DFT results

Task: estimate the DFT-HSE06 result for Ba₂Se₂S in Cmc2₁ (remark: doubtful: it includes the strain energy of another functional's geometry).
Answer: energy of mixing from Ba2Se3 and Ba2S3 in the Cmc21 structure -23.05 meV/atom